Calculated properties

Formula; System; Theory; Remark; Fermi-referenced Pt 4f7/2 XPS binding energy calibrated to a single measured peak [eV]; E_B(Pt 4f7/2) − E_B(substrate Pt 4f7/2) [eV]
clean (111) surface of platinum; "surface Pt atom (bonded to 9 Pt, and to Ru of the adsorbate; 0.2 Å above the adsorbate-free surface's top heavy atom) beside the adsorbed product of the step RuCp2 → C10H9Ru* + H* (RuCp2 dissociates at a C-H bond of a ring), surface coverage 0.94 nm⁻²"; PBEsol ΔSCF on r2SCAN+rVV10 geometries; "its lab check passed, but had no case like this; the program warned about the relaxation's electronic state; the product may have lower forms"; 70.84; -0.23